Simulation summary

crystal, symmetry, system, functional, "P_min (q = 0), lowest principal value of the elastic dipole tensor P_ij (P > 0 for expansion) [eV]", "P_2 (q = 0), elastic dipole tensor eigenvalue with P_1 ≤ P_2 ≤ P_3 (positive for expansion) [eV]", maximum eigenvalue of the elastic dipole tensor P_ij for q = 0 (positive = expansive) [eV]
zinc-blende InP, F-43m, "Se on P's site next to interstitial H, in its lowest form at each charge", DD-r2SCAN, 4.5, 4.5, 4.8